DFT results

GaMe3 adsorbed on bare Ti(0001), molecular adsorbate, areal density 0.84 nm⁻² by r2SCAN+rVV10 (remark: the slab's magnetism is unchecked; the slab's magnetism is probably much exaggerated; at best metastable, as a reacted form is lower in r2SCAN+rVV10) => ΔΦ<sub>ads</sub> -0.23 eV, absolute Hirshfeld spin moment of the adsorbate 0.33 μ_B
CH2C adsorbed on Si/Ti-terminated Ti5Si3(0001) by rev-vdW-DF2 (remark: the program warned about an electronic state) => ΔΦ upon adsorption (1 adsorbate per 1.44 nm²) -0.10 eV, highest harmonic wavenumber of the adsorbate 2992 cm^-1
ring-C6 adsorbed on Al-terminated Al3Ta(110), ring-C6: a ring of bare carbon atoms by rev-vdW-DF2 => ΔΦ upon adsorption (1 adsorbate per 1.4 nm²) -0.03 eV, highest harmonic wavenumber of the adsorbate 1292 cm^-1
F adatom on a bare Al(111) slab, coverage of 0.91 nm⁻² by r2SCAN+rVV10 => ΔΦ<sub>ads</sub> 0.39 eV, absolute Hirshfeld spin moment of the adsorbate 0.00 μ_B
Si2H6 adsorbed on bare Ta(110), coverage 0.81 per nm², reacted: split into Si2H2 (on Ta) and 4 × H (on Ta), 4 Si-H bonds opened by r2SCAN+rVV10 => ΔΦ<sub>ads</sub> -0.15 eV
Al(Me-amd)Cl adsorbed on Al-terminated θ-CuAl2(001), Me-amd: N,N'-dimethylacetamidinate by rev-vdW-DF2 => ΔΦ upon adsorption (1 adsorbate per 1.46 nm²) 0.12 eV, highest harmonic wavenumber of the adsorbate 3013 cm^-1
AlMe3 adsorbed on bare θ-TaN(0001), ending in Ta, coverage 1.12 per nm², intact by r2SCAN+rVV10 (remark: the surface is metastable, as it has a lower form; at best metastable, as a reacted form is lower in r2SCAN+rVV10) => ΔΦ<sub>ads</sub> -1.06 eV
Si<sub>2</sub>H<sub>6</sub>/W(110), clean surface, molecular adsorbate, areal density 0.88 nm⁻² by r2SCAN+rVV10 (remark: partly dissociated, with a bond stretched by over 18%; at best metastable, as a reacted form is lower in r2SCAN+rVV10) => ΔΦ<sub>ads</sub> -0.40 eV
RuO<sub>4</sub>(ads) on RuAl(100) with Al termination and a precoverage of 14.9 Al/nm², surface cell area 1.07 nm² by rev-vdW-DF2 (remark: the surface itself rearranges; an adsorbed state may be short-lived; it may split as it lands; the layer is metastable) => work-function difference between the surface with and without the adsorbate 0.18 eV, highest harmonic wavenumber of the adsorbate 635 cm^-1
Si<sub>2</sub>H<sub>6</sub> adsorbed on bare TiSi<sub>2</sub>(001), Strukturbericht type C54, molecular adsorbate, areal density 0.64 nm⁻² by r2SCAN+rVV10 (remark: partly dissociated, with a bond stretched by over 18%; the thin slab distorts; the surface is metastable, as it has a lower form; at best metastable, as a reacted form is lower in r2SCAN+rVV10) => ΔΦ<sub>ads</sub> 0.25 eV
I/Al<sub>3</sub>Sc(111) (Al/Sc termination, N precoverage 12.1 nm⁻²), surface cell area 1.16 nm² by rev-vdW-DF2 (remark: the surface itself rearranges; the layer has a lower arrangement that the search missed; may include a further rebuilding of the surface) => work-function difference between the surface with and without the adsorbate -0.11 eV, highest harmonic wavenumber of the adsorbate 118 cm^-1
Si<sub>2</sub>H<sub>6</sub> on p(2×2)-O/Ru(0001), 0.25 ML O in hcp hollows, coverage 0.99 per nm², reacted: split into 2 × SiH2 (on O and Ru) and 2 × H (on Ru), 2 Si-H and 1 Si-Si bonds opened by r2SCAN+rVV10 => ΔΦ<sub>ads</sub> -0.39 eV
CH<sub>3</sub>NCH adsorbate on Al<sub>3</sub>Ti(110), Al-terminated by rev-vdW-DF2 => ΔΦ upon adsorption (1 adsorbate per 1.4 nm²) -0.31 eV, highest harmonic wavenumber of the adsorbate 2997 cm^-1
Al(iPr)3 adsorbed on bare Cu(111), coverage 0.67 per nm², intact by r2SCAN+rVV10 => ΔΦ<sub>ads</sub> -0.57 eV